Calculated properties

r2SCAN+rVV10 predicts that the reaction O-H* + Mo(PhEt)2 → O-Mo(PhEt)(PhEt·H)* (Mo(PhEt)2 = bis(ethylbenzene)molybdenum) at a full inhibitor layer of butylphosphonic acid (bound by BuPO3H2 + OH* → PC4H10O3* + H2O; 3.4 per nm²), less one molecule per cell, on non-crystalline SiO2 with 4.1 surface OH groups per square nanometer (lateral cell area: 1.45 nm²) (remark: not checked against measurements; a spectator ligand has slipped on or left its metal; an unconfirmed saddle; one patch of a glass that a learned potential made; the slab has a lower form) has an apparent activation energy relative to the separated reactants of 2.09 eV, a barrier height measured from the adsorbed state of 2.85 eV and a transition-state energy difference between the inhibited and uninhibited surfaces (inhibited − uninhibited, each at its best site) of 2.18 eV.